[r²SCAN+SOC] rock-salt HfN in Fm-3m, (001) surface, 18.2 Å film (remark: doubtful: it includes the strain energy of another functional's geometry): γ_surf = 1.65 J/m²